According to r2SCAN, the Y$_2$Ni(20$\bar{1}$) surface in C2/m has a work function of 3.33 eV.

At the r2SCAN level, the Gd$_2$Cu$_2$As$_3$O(102) surface in P4/nmm shows a work function of 4.65 eV.

According to r2SCAN, the SrPd$_2$Ga$_2$(103) surface in P4/nmm has a work function of 3.68 eV.

According to r2SCAN, the La$_2$SnTe(10$\bar{1}$4) surface in R$\bar{3}$m has a work function of 3.62 eV.

According to r2SCAN, the (101) surface of CaPtAl6 in P4/mmm has a work function of 3.70 eV.

At the r²SCAN+rVV10 level, the TlEr$_3$Te$_2$(131) surface in C2/m shows a work function of 3.69 eV.

According to r2SCAN, the monoclinic UFeGe(101) surface has a work function of 3.95 eV.

According to r2SCAN, the Li$_2$SrAl$_2$Sn$_2$(11$\bar{2}$6) surface in R$\bar{3}$m has a work function of 3.93 eV.